Simulation summary

Mo(110), with half a layer of O in threefold hollows (2×1), surface Mo atom (bonded to O and 10 Mo, and to F of the adsorbate; 1.1 Å below the adsorbate-free surface's top heavy atom; one of 2 alike) beside intact adsorbed WF6, coverage 0.89 per nm² / PBEsol ΔSCF on r2SCAN+rVV10 geometries (remark: its lab check passed, but had no case like this) / core-level Mo 3d5/2 binding energy (from the Fermi level, calibrated to one measured line): 228.08 eV / core-level Mo 3d5/2 binding-energy shift (relative to the substrate's own line): 0.19 eV